DFT results

| Crystal | Space group | Functional | Result |
|---|---|---|---|
| V2MoIn | P4/mmm | r²SCAN | mean atoms-in-molecules (AIM) charge on V 0.59 e; mean atoms-in-molecules (AIM) charge on Mo -0.62 e; mean atoms-in-molecules (AIM) charge on In -0.57 e |
| Y5BiTe4 | I4/mmm | r²SCAN+rVV10 | second-order elastic constant C11 106 GPa; second-order elastic constant C12 77.9 GPa; second-order elastic constant C13 20.0 GPa; second-order elastic constant C33 153 GPa; second-order elastic constant C44 13.4 GPa; second-order elastic constant C66 75.0 GPa |
| La5Cu5O13 | P4/m | HSE | size of the largest magnetic moment inside any copper atomic sphere 0.92 Bohr magnetons |
| Mg3Ni20P6 | Fm-3m | r²SCAN | mean Mg Bader volume 5.4 Å3; mean Ni Bader volume 12.2 Å3; mean P Bader volume 12.2 Å3 |
| MnFeZn2 | Cmmm | r²SCAN | Mn 3d orbital occupancy per atom 5.9; occupied Mn 3d band center relative to the Fermi level -2.53 eV; Fe 3d orbital occupancy per atom 6.9; occupied Fe 3d band center relative to the Fermi level -2.43 eV; Zn 3d orbital occupancy per atom 10; occupied Zn 3d band center relative to the Fermi level -7.52 eV |
| Sc2CoIr5B2 | P4/mbm | r²SCAN | ΔHf -0.8 eV atom⁻¹ |
| LaMnGaO5 | Pbam | r²SCAN+U | separation of the two highest valence bands in the VBM spin channel 0.00 eV |
| CsLiAm2O4 | Cmcm | r²SCAN | theoretical band gap 0.0 eV |
| Ni2RhSb6 | P-31m | r²SCAN | Sb 5p orbital occupancy per atom 3.3; occupied Sb 5p band center relative to the Fermi level -3.17 eV |
| Sr6PtZn2 | P21/c | r²SCAN | total ms (with SOC) 0.19 μB per formula unit |
| KAlF4 (potassium tetrafluoroaluminate) | P4/mbm | r²SCAN | electronic band gap at the r2SCAN level without SOC 8.18 eV |
| Y3SnS6 | Cmc21 | r²SCAN | ΔHf -1.9 eV atom⁻¹ |
| Ca2YPt | P4mm | r²SCAN | hyperbolic window width 0.00 eV; ⟨ε2^inter⟩ (800–2500 nm) 29 |
| Sc8C3S4F | R-3m | r²SCAN | orbital-resolved DOS at EF for Sc 3d (eV⁻¹ per Sc atom) 0.52; orbital-resolved DOS at EF for C 2p (eV⁻¹ per C atom) 0.067; orbital-resolved DOS at EF for S 3p (eV⁻¹ per S atom) 0.050; orbital-resolved DOS at EF for F 2p (eV⁻¹ per F atom) 0.030 |
| Mg3CdSe4 | P-43m | r²SCAN+rVV10 | average electron effective mass 0.20 mₑ |
| ScPd8Ga2 | C2/m | r²SCAN | closest Pd–Ga contact distance 2.47 Å; closest Sc–Pd contact distance 2.63 Å |
| Ti5In2Si2 | Cmce | r²SCAN | Si 3p orbital occupancy per atom 3.1; occupied Si 3p band center relative to the Fermi level -3.38 eV |
| Ca2Au4Zn3Ga | P-4m2 | r²SCAN | second-order elastic constant C11 87.7 GPa; second-order elastic constant C12 68.2 GPa; second-order elastic constant C13 85.5 GPa; second-order elastic constant C33 95.4 GPa; second-order elastic constant C44 16.6 GPa; second-order elastic constant C66 11.0 GPa |
| Ag3GeF8 | C222 | r²SCAN | closest Ge–F contact distance 1.79 Å; closest Ag–F contact distance 2.15 Å |
| Co2Ti3Nb(PO4)6 | R3 | HSE | theoretical band gap 1.5 eV |
| MgSc6Te8 | Fm-3m | r²SCAN+rVV10 | ΔHf -1.3 eV atom⁻¹ |
| RbCo2Se3 | Cmcm | r²SCAN | mean Rb Bader volume 28.8 Å3; mean Co Bader volume 12.8 Å3; mean Se Bader volume 34.1 Å3 |
| LiPdIO6 | P-31c | r²SCAN | in-plane electron effective mass m*ab 3.3 mₑ; electron mass parallel to the c-axis 6.2 mₑ |
| C11H9N3O | P-1 | r²SCAN+rVV10 | E(VB) − E(VB−1) 0.01 eV |
| Cs4FeO4 | P21/c | r²SCAN+U | ΔHf -1.5 eV atom⁻¹ |
| Ca3MgAg | P21/m | r²SCAN | K0 25 GPa |
| C17H12N2O | P-1 | r²SCAN+rVV10 | me* at 6° from a 6.8 mₑ; electron effective mass in a direction tilted 9 degrees from the c axis 11 mₑ; electron effective mass m* along a direction tilted 3° from the reciprocal axis b* 48 mₑ |
| La8Al2Si | C2/m | r²SCAN | orbital-resolved DOS at EF for La 5d (eV⁻¹ per La atom) 0.84; orbital-resolved DOS at EF for La 4f (eV⁻¹ per La atom) 0.098; orbital-resolved DOS at EF for Al 3p (eV⁻¹ per Al atom) 0.24; orbital-resolved DOS at EF for Si 3p (eV⁻¹ per Si atom) 0.24 |
| Zr2As2SeS | Imm2 | r²SCAN | worst-axis ρ0λ 234 ×10⁻¹⁶ Ω m² |
| CsRbNbCl6 | P-31c | r²SCAN+rVV10 | net magnetic moment μ 0.1 Bohr magnetons per atom |
| Ta2O5 | Cm | r²SCAN | mean atoms-in-molecules (AIM) charge on Ta 3.04 e; mean atoms-in-molecules (AIM) charge on O -1.22 e |
| Ti5Co7 | P-3m1 | r²SCAN | closest Co–Co contact distance 2.34 Å; closest Ti–Co contact distance 2.41 Å |